DFT results

RPBE ΔSCF on r²SCAN+rVV10 geometries gives a surface Mo atom (bonded to 2 O and 10 Mo, and to Cl of the adsorbate; 1.1 Å below the adsorbate-free surface's top heavy atom; one of 2 alike) beside reacted TaCl5 (split into Cl4Ta (on Mo and O) and Cl (on Mo)) on Mo(110)-(2×1) with 0.5 ML of O in threefold hollow sites (coverage 0.89 per nm²) (remark: its lab check passed, but had no case like this; other products may be lower) a core-level Mo 3d5/2 binding energy (from the Fermi level, calibrated to one measured line) of 228.24 eV and a core-level Mo 3d5/2 binding-energy shift (relative to the substrate's own line) of 0.34 eV.
rev-vdW-DF2 predicts that the sublimation In2(CH2SiMe3)4(OSiMe3)2(s) → In2(CH2SiMe3)4(OSiMe3)2(g) (CH2SiMe3 has SMILES C[Si](C)(C)[CH2-]) (molecular crystal, space group P-1, 2 formula units per primitive cell) (remark: this method missed its lab check on differences between like compounds; this functional's sublimation energies depend on the pseudopotentials) has a static sublimation energy (no vibrations) of 160.8 kJ/mol, a sublimation enthalpy at 298 K (estimated as the static energy minus 2RT) of 155.9 kJ/mol, an energy to separate the crystal into unrelaxed molecules of 166.8 kJ/mol and an energy change of a free molecule on relaxing from its shape in the crystal of -6.0 kJ/mol.
rev-vdW-DF2 gives the reaction Ru(acac)2(CO)2* → Ru(acac)2(CO)* + CO* on Ru(0001) precovered with 1.3 acac per nm² (1.59 nm² cell, acac: acetylacetonate) (remark: this method missed its lab check on clean surfaces' barriers; any barrier to entering the layer is left out) an energy of the transition state relative to the gas-phase reactant of -2.46 eV.
r²SCAN gives the vacancy-fluorine pair (v$_\text{O}$–F$_\text{O}$) in low quartz (SiO$_2$) (charge +1) (remark: such values missed their lab check) an initial-state O 1s binding-energy shift from the perfect crystal (one atom 3.4 Å from the defect's centre) of 1.37 eV, an initial-state O 1s binding-energy shift from the perfect crystal (one atom 3.6 Å from the defect's centre) of 0.96 eV, an initial-state O 1s binding-energy shift from the perfect crystal (one atom 3.8 Å from the defect's centre) of 1.41 eV, an initial-state O 1s binding-energy shift from the perfect crystal (one atom 4.1 Å from the defect's centre) of 0.77 eV and an initial-state O 1s binding-energy shift from the perfect crystal (one atom 4.3 Å from the defect's centre) of 0.67 eV.